Calculated properties

In6AlAs6Sb (R3m), pressure: 1 GPa / PET-MAD-S 1.6 (machine-learned potential) / lowest optical phonon at the zone centre (negative if imaginary): 23.57 cm⁻¹
Al6PAs5 (P-4m2) / PET-OMat-S (machine-learned potential) / lowest optical phonon at the zone centre (negative if imaginary): 64.67 cm⁻¹ / mean lattice thermal conductivity at 300 K: 45.81 W/(m K) / lattice thermal conductivity across the c axis at 300 K: 50.96 W/(m K) / lattice thermal conductivity along the c axis at 300 K: 35.50 W/(m K) / mean lattice thermal conductivity at 300 K with a single isotope of each element: 45.81 W/(m K)
BaCaGe2O6 (Fm-3m) / MACE-MPA-0 (machine-learned potential) / lowest optical phonon at the zone centre (negative if imaginary): -141.9 cm⁻¹
SrCd2Bi2 (C2/m), constrained to the SrZn2Bi2 lattice / GGA-PBEsol / lowest optical phonon at the zone centre (negative if imaginary): 40.09 cm⁻¹
β-Al2TiO5 / GGA-PBEsol / lowest optical phonon at the zone centre (negative if imaginary): 169.3 cm⁻¹ / mean lattice thermal conductivity at 300 K: 13.28 W/(m K) / mean lattice thermal conductivity at 300 K with a single isotope of each element: 13.32 W/(m K) [lab value: thermal conductivity = 2 W/(m K) (orthorhombic, ceramic, 293 K)]
PtAu2Cu4 (I4/mmm) / EAM (force field) (remark: doubtful: it relaxed to a cell whose proportions differ from the given one's by over 8%) / lowest optical phonon at the zone centre (negative if imaginary): -70.03 cm⁻¹
CrSe2 (R-3m) / r²SCAN+rVV10 / lowest optical phonon at the zone centre (negative if imaginary): 142.3 cm⁻¹
AgZrSe2 (P-3m1) / GGA-PBEsol / lowest optical phonon at the zone centre (negative if imaginary): 66.27 cm⁻¹
Li2CdI4 (C2/m) / HSE / lowest optical phonon at the zone centre (negative if imaginary): 30.79 cm⁻¹
NaInZrF6 (P312) / HISS / lowest optical phonon at the zone centre (negative if imaginary): 43.53 cm⁻¹
ICl (P21/c) / BEEF-vdW (remark: doubtful: it relaxed to a cell whose proportions differ from the given one's by over 8%) / lowest optical phonon at the zone centre (negative if imaginary): 20.94 cm⁻¹
Pt2ZnGa2 (P-3m1) / HISS / lowest optical phonon at the zone centre (negative if imaginary): 96.51 cm⁻¹
MgMoN2 (P63/mmc), +2% uniaxial strain along [0001], other dimensions held / GGA-PBEsol / lowest optical phonon at the zone centre (negative if imaginary): 114.0 cm⁻¹ / mean electronic relative permittivity: 11.41 / long-wavelength refractive index (mean over directions): 3.378
YAu2Ge2 (I4/mmm), at 9 GPa / HSE / lowest optical phonon at the zone centre (negative if imaginary): 52.51 cm⁻¹
YAuSTe (R-3m) / HSE12 / lowest optical phonon at the zone centre (negative if imaginary): -31.58 cm⁻¹
W5Ti3 (Pm) / EAM (force field) / lowest optical phonon at the zone centre (negative if imaginary): 105.4 cm⁻¹